Task: estimate the r2SCAN with half a core hole result for an O atom (neighbours Ga at 1.91 Å (which has 3 O), Zn at 2.02 Å (4 O), Zn at 2.07 Å (4 O), Zn at 2.08 Å (4 O); 2.74 Å from the defect) at an O vacancy (charge 0; the missing O was bonded to 2 Ga and 1 Zn; nearest metals Ga at 1.4 Å, Ga at 1.5 Å, Zn at 2.8 Å, In at 2.9 Å and In at 3.4 Å) in amorphous InGaZnO4 (1 eV broadening, energy scale calibrated to ZnO's measured peak) (remark: such values missed their lab check; a learned potential made the glass; includes a lasting rearrangement of the glass).
Answer: onset energy of the oxygen K-edge NEXAFS spectrum at the 0.25 Mb level 531.87 eV, intensity-weighted mean energy of the O K-edge absorption (528–548 eV) 538.77 eV, photon energy of the 1st of 3 absorption maxima at the oxygen K edge 534.4 eV, O K-edge XAS peak position (peak 2 of 3) 537.8 eV and energy of the 3rd of 3 absorption maxima at the oxygen K edge 545.8 eV

Task: estimate the transition-state theory on optB88-vdW//r2SCAN+rVV10 result for H2O adsorbed on a full inhibitor layer of benzenethiol (bound by PhSH + OH* → C6H5S* + H2O; 4.2 per nm²) on amorphous HfO2 film surface with an areal OH density of 6.7/nm² (1.19 nm² cell) (remark: r2SCAN+rVV10 missed its lab check on layers' densities and losses; one patch of a glass that a learned potential made).
Answer: Ea(molecular desorption, 250 °C) in the Arrhenius rate law 0.94 eV, decadic logarithm of the molecular desorption rate constant in s⁻¹ at 150 °C 5.3, decadic logarithm of the molecular desorption rate constant in s⁻¹ at 250 °C 7.4, decadic logarithm of the molecular desorption rate constant in s⁻¹ at 350 °C 8.9 and decadic logarithm of the molecular desorption rate constant in s⁻¹ at 450 °C 9.9

Q: What does r²SCAN give for a Zn atom (bonded to 5 O at 1.95 to 2.34 Å) in In-Ga-Zn oxide (amorphous, 5:1:6 metal atomic ratio) (defect-free, quenched sample 1) (remark: such values missed their lab check; a learned potential made the glass)?
A: The ⁶⁷Zn NMR quadrupolar coupling parameter C_Q is -20.3 MHz and the electric-field-gradient (EFG) asymmetry η is 0.31.

Q: What does B2GP-PLYP-D3(BJ)//ωB97X-D3(BJ) give for the gas-phase dissociative electron attachment e⁻ + Mo(cod)(CO)2 → Mo(cod)(CO)⁻ + CO (cod: 1,5-cyclooctadiene) (remark: not checked against measurements; spin-contaminated)?
A: The thermochemical reaction threshold ΔE(0 K) is 1.33 eV.

Q: What does r2SCAN+rVV10 give for a Si atom (bonded to 2 H and 2 Cl) of intact adsorbed SiH2Cl2 on O-covered Ir(111) (0.25 ML, fcc sites, 2×2) (coverage 0.98 per nm²) (remark: at best metastable, as a reacted form is lower)?
A: The shortest Si–H bond is 1.47 Å, the d_max(Si–H) is 1.55 Å, the bond length d(Si-Cl) is 2.02 Å and the vertical position with respect to the top non-H surface atom prior to adsorption is 2.0 Å.

Q: What does r²SCAN give for a Ga atom (neighbours O at 1.85, 1.86, 1.87 and 1.87 Å; nearest metal Ga at 3.03 Å; 3.97 Å from the defect) at an O vacancy (charge +1; the missing O was bonded to 4 Ga; nearest metals Ga at 1.9 Å, Ga at 2.3 Å, Ga at 2.3 Å, Ga at 2.4 Å and Ga at 3.2 Å) in amorphous InGaO_x (In/Ga = 1/2) (remark: a learned potential made the glass; this form is never the stable one in HSE06)?
A: The s-like net spin within the atom's PAW radius is 0.002 electrons, the p-projected spin density integrated over the atomic PAW sphere is 0.003 electrons and the atomic d spin population ρd within the PAW radius is 0.001 electrons.

Task: estimate the r2SCAN+rVV10 result for a surface Ti atom (bonded to 8 Si, and to C of the adsorbate; level with the adsorbate-free surface's top heavy atom) beside intact adsorbed W(CO)6 on clean (001) face of TiSi2 in the C54 structure (coverage 0.64 per nm²) (remark: the thin slab distorts; the surface is metastable, as it has a lower form; at best metastable, as a reacted form is lower).
Answer: shortest Ti–Si bond 2.56 Å, d_max(Ti–Si) 2.89 Å and Ti–C bond length to the adsorbate 2.44 Å

Q: What does r²SCAN give for an In atom (bonded to 5 O; 2.61 Å from the defect) at interstitial H (charge -1; as H on metal; nearest metals In at 1.9 Å, Ga at 2.4 Å, In at 2.6 Å, Ga at 2.9 Å and In at 3.0 Å) in amorphous InGaO_x (In/Ga = 2/1) (remark: such values missed their lab check, which had only other elements; a learned potential made the glass; usually not the lowest form at this charge)?
A: The ¹¹⁵In NQCC (C_Q) is 178 MHz and the electric-field-gradient (EFG) asymmetry η is 0.56.